Computed values

With ωB97M(2)//PBE0-D3(BJ), we obtain for the gas-phase reaction GeH4 + NH3 → GeH3(NH2) + H2 (remark: not checked against measurements; the barrier from the reactants' complex may be much higher) a one-step activation enthalpy at 298 K relative to the separated reactants of 218.3 kJ mol⁻¹.

With r²SCAN+rVV10, we obtain for yttrium-doped ZrO$_{2}$, monoclinic P21/c polymorph, 6.25% cation-site substitution, 1.56% of O sites vacant as compensation (clamped to the polar phase's (001) plane at -1% biaxial strain, in its own lowest orientation, one quasi-random Zr30Y2O63 cell) an average Born effective charge of Y of 3.94 e, an average Born effective charge of Zr of 5.27 e and an average Born effective charge of O of -2.63 e.

Calculations on a C atom (in C11H13Hf; bonded to H, 2 C and Hf; one of 10 alike) of the adsorbed product of the step O-H* + HfCp2Me2 → O-Hf(C5H5)2Me* + CH4 on α-cristobalite SiO$_{2}$(101) with 4.9 Q³ silanols/nm² (coverage 0.61 per nm²) with r²SCAN on r²SCAN+rVV10 geometries (remark: the product may have lower forms) yield a ground-state partial charge on C from Bader analysis of -0.08 e, a C Bader charge (core-hole state, incl. hole charge) of -1.26 e, a Bader electrons gained by the adsorbate upon core-hole creation (overestimates the charge transfer) of 0.07 and a highest minus lowest initial-state C 1s core-level shift (CLS) among like atoms of 0.26 eV.

With PBEsol, we obtain for the V$_{\mathrm{Cu}}$–Zr$_{\mathrm{Cu}}$ center in fcc Cu (in the lowest form on its migration path) (remark: this method missed its lab check) an Ω$_{rel}$ of 5.7 Å^3.

With PBEsol, we obtain for the Σ43 (335)[1-10] symmetric tilt grain boundary in bcc Mo (remark: not checked against measurements) a separation work of 5.13 J m⁻².

Calculations on rock-salt MgO with 1 Be for Mg in 16 formula units ((001) film at +1% biaxial strain, space group Cm, pseudocubic axes a ≤ b) with LDA (remark: the same calculation in PBEsol on the r2SCAN+rVV10 structure missed its lab check) yield an optical dielectric constant ε$_{opt}$ (E ∥ a) of 3.16, a b-axis optical permittivity of 3.16 and an ε$_{∞}$ along c of 3.13.

Calculations on a bilayer of WSSe (S-W-Se from the bottom) on MoSSe (S-Mo-Se from the bottom) in AbA BaB stacking (sites lettered from the bottom, anions in capitals, strained to a common lattice) with LDA (remark: not checked against measurements) yield a d$_{int}$ (distance between the layers' facing atomic planes) of 3.002 Å, an electrostatic potential step Δφ across the slab (vacuum above minus below) of 1355.3 mV, an ω$_{shear}$ (rigid layers) of 20.4 cm-1 and a rigid-layer breathing mode frequency of 32.6 cm-1.

With LAK on r²SCAN geometries, we obtain for a Zn atom (with a share of the trapped electrons; neighbours O at 1.98, 2.05 and 2.07 Å; nearest metal In at 2.57 Å; 2.03 Å from the defect) at an O vacancy (charge 0; the missing O was bonded to 3 In and 1 Zn; nearest metals In at 1.7 Å, Zn at 2.0 Å, In at 2.5 Å, In at 2.9 Å and In at 2.9 Å) in low-density a-InGaZnO$_{4}$ model with ρ = 5.53 g·cm⁻³ (remark: such values missed their lab check; a learned potential made the glass) a nuclear quadrupole coupling constant C_Q of ⁶⁷Zn of 17.1 MHz and a quadrupolar asymmetry parameter η$_{Q}$ of 0.30.

With r²SCAN, we obtain for hcp Ru (r2SCAN structure) a v$_{F}$ (Fermi-surface average) of 7.59 ×10⁵ m/s.

Calculations on the etch step (*Si)2(*SiCl)SnCl + HCl(g) → (*Si)(*SiCl)SnCl2 + *SiH (HCl breaking the Sn-Si back bond; Sn in place of the reacting Si atom) on (100) silicon with a 2×1 dimer reconstruction and every dimer atom singly Cl-terminated (1.18 nm² cell) with HSE06-D3(BJ)//r²SCAN+rVV10 with a ωB97M-V cluster correction (remark: not checked against measurements) yield an adsorption energy ΔE$_{ads}$ of the unreacted species (more negative = more strongly bound) of -0.17 eV and a ΔE (separated reactants → product) of 0.26 eV.

Calculations on the reaction HfCp2Cl2 → Hf(C5H5)2Cl* + Cl* (HfCp2Cl2 = dichlorobis(cyclopentadienyl)hafnium) at a full inhibitor layer of acetylacetone (enol) (bound by Hacac → C5H7O2* + ½ H2; 2.7 per nm²) on pristine W(110) (1.48 nm² cell) with optB88-vdW//r²SCAN+rVV10 (remark: not checked against measurements; other bonds change too; the inhibitors move aside, over an unknown barrier) yield an E$_{TS}$ relative to the separated reactants of -0.08 eV and an activation barrier from the adsorbed state of 0.58 eV.

With r²SCAN+rVV10, we obtain for the reaction Si-O + CH3OH → Si-OCH3 + H-O of one molecule with one Si-O bond in amorphous organosilicate dielectric (SiCOH) averaging 0.67 methyl groups per silicon atom (simulated as Si$_{27}$C$_{18}$O$_{45}$H$_{54}$) (lowest found in a search over such bonds) (remark: barely checked against measurements; the glass is a bond-switching model; probably about 0.2 eV too low, to judge by coupled cluster on molecules) a TS energy (relative to the isolated molecule and bare glass) of 0.70 eV.

Calculations on interstitial H in a stack of monoclinic HfO2(010) between W(110) electrodes with 5.6 more O per nm² (1.3 Å from the electrode's outer plane at interface 1, 9.4×10¹³ per cm²) with r²SCAN (remark: one site in one model; not checked against measurements) yield a formation energy at the metal gate Fermi level, chemical potential from H$_{2}$ molecules of -0.55 eV.

Calculations on off-center Si on Zr's site in ZrSi (Cmcm) with r²SCAN + dilute-defect thermodynamics (remark: not checked against measurements) yield an effective energy of formation of the defect at low temperature, stoichiometric crystal of 3.24 eV.

With RPBE//rev-vdW-DF2, we obtain for the reaction Sc(MeCp)3(g) + 3 Al(CH3CH(CH2)CH3)3(g) → Al3Sc(s) + 3 cyclo[C(CH2)CHCHCHCH](g) + 9 CH3C(CH2)CH3(g) + 6 H2(g) (remark: this method missed its lab check, putting depositions too far uphill) an E$_{elec}$(products) − E$_{elec}$(reactants) of 8.45 eV, a Gibbs reaction energy at 200 °C, all gases at 1 bar each of -3.08 eV, a Gibbs reaction energy at 300 °C, all gases at 1 bar each of -5.10 eV and a Gibbs reaction energy at 400 °C, all gases at 1 bar each of -7.13 eV.

Calculations on Ru$_{\mathrm{Hf}}$ in m-HfO$_{2}$ (charge -3, spin 1/2, about C1 symmetry, nucleus: O with 3 Hf at 2.04 to 2.13 Å, 3.14 Å from the atom with the most spin) with DD-PBE0 on HSE06 geometries (remark: this charge is never the stable one; the sign means little, as η is near 1) yield a nuclear quadrupole coupling constant of ¹⁷O of 0.71 MHz.